Calculated properties

Q: What does DFT (PBEsol) give for CuBS2 [I-42d]?
A: The formation energy is -0.43 eV/atom.

Task: estimate the DFT (PBEsol) result for the (110) face of FeMn [Pm-3m] (t_film = 3.9 Å) (remark: doubtful).
Answer: net magnetic moment 0.68 μB/atom

Task: estimate the PW91 result for a neutral O vacancy (next to 1 W) in WMoO6 [P4cc] (32-atom cell, from the pure elements) (remark: doubtful: it includes the strain energy of another functional's geometry).
Answer: formation energy 2.75 eV

Q: What does DFT (PBEsol) give for the (100) surface of Hf2Ta3 [C2/m] (20.7 Å film)?
A: The work function is 3.43 eV.

Q: What does PBE+D3(BJ) give for the point defect S(Se) (site 2 of 3) in nevskite (BiSe) (dopant: S, 4.17%)?
A: The lattice constant a is 4.217 Å, the lattice constant c is 22.57 Å, the mean distance from the doped site to its 6 nearest neighbours is 3.020 Å and the change in volume per atom is -0.580 %.

Task: estimate the DFT (PBE) result for a neutral As-on-Ga antisite (site 3 of 3) in Ga3AlAs2Sb2 [Pmm2] (32-atom cell, from the pure elements).
Answer: formation energy 1.45 eV

Q: What does DFT (PBE) give for the (11-20) face of MoWTa [P3m1] (t_film = 4.5 Å)?
A: The mean distance to the nearest neighbour is 2.593 Å, the distance between the film's outermost nuclei is 2.316 Å and the shortest distance between two atoms is 2.558 Å.

Task: estimate the DFT (PBE) result for the point defect Pb(Al) (site 2 of 5) in ordered W0.5Mo0.5Al5 [P312] (1 of 30 replaced).
Answer: substitution energy 2.59 eV